First-principles data

trigonal ordered In₀.₂₅Ga₀.₂₅Al₀.₅N (space group No. 156) | PBEsol+D3 | m<sub>h</sub>* (harmonic average over directions): 0.653 m₀
Ba2Bi2Te5 (space group P-3m1), on the lattice of Pb2Bi2Te5 | HSE06 | theoretical E<sub>g</sub>: 0.00 eV
ordered PdGe<sub>0.25</sub>Si<sub>0.75</sub> (space group Pm, #6), -2% biaxial strain in the (010) plane | r²SCAN | unit-cell edge length a: 5.509 Å | unit cell dimension b: 3.581 Å | c lattice constant: 6.049 Å | theoretical density: 8.107 g/cm3 | mean NN distance: 2.430 Å | shortest Pd nearest-neighbour distance: 2.412 Å
Bi<sub>2</sub>Sb<sub>2</sub>SeTe<sub>5</sub> (space group R3m, #160) | MACE-MPA-0+D3(BJ) (machine-learned potential) | volume per atom: 31.8 A^3/atom
bcc Na | MACE-MPA-0 (machine-learned potential) | shear modulus (VRH average): 2.60 GPa | aggregate Young's modulus Y (VRH): 6.97 GPa | elastic constant C<sub>11</sub>: 8.15 GPa | elastic constant C<sub>12</sub>: 6.91 GPa | elastic constant C<sub>44</sub>: 6.02 GPa | isotropic Poisson ratio (VRH): 0.341; vs experiment: shear modulus = 2.53 GPa (bcc, 298 K), Young's modulus = 6.8 GPa (bcc), C11 = 7.3 GPa (cubic, single crystal, 298 K, adiabatic), C12 = 6.1 GPa (bcc, single crystal, 298 K), C44 = 4.34 GPa (bcc, single crystal, 299 K, adiabatic), Poisson's ratio = 0.315
ordered Mg<sub>0.2</sub>Cd<sub>0.8</sub>Te (space group Imm2, #44), +2.4% biaxial strain in the (010) plane | PBE | volume per atom: 36.9 A^3/atom
BaSrHfNbO6 (space group F-43m) | SevenNet-l3i5 (machine-learned potential) | volume per atom: 14.3 A^3/atom
MnFeCo<sub>3</sub>Ni<sub>3</sub> (space group P-4m2, #115), -1% biaxial strain in the (001) plane | SevenNet-l3i5 (machine-learned potential) | strain energy per atom: 1.498 meV atom⁻¹ | mean in-plane stress (negative in compression): -2.203 GPa